Computed values

Task: estimate the DFT-PBEsol result for Sc2SSe2 (C2/m).
Answer: energy of formation -1.80 eV per atom